{"compound": "Ho2Mo2C3", "space_group": "C2/m", "system": "(31-1) surface", "method": "RPBE", "RPBE adsorption energy of N [eV]": -0.95}
{"compound": "Ba5Pd4As4(010)", "space_group": "Immm", "method": "RPBE", "RPBE adsorption energy of N [eV]": 0.94}